Computed values

- VWSi2C4 (space group P3m1, #156): HSE06 average volume per atom 11.0 A^3/atom
- AgGaTe2 (space group R3m, #160): r²SCAN E_f -0.24 eV per atom [expt.: AgGaTe2 (I-42d): formation enthalpy -140.2 kJ/mol]
- Ga4AlP2As3 (space group R3m): HSE06 average volume per atom 21.9 A^3/atom
- K2GeBr4 (space group C2/m, #12), (001) biaxial strain, ε = +0.5%: LDA average volume per atom 29.3 A^3/atom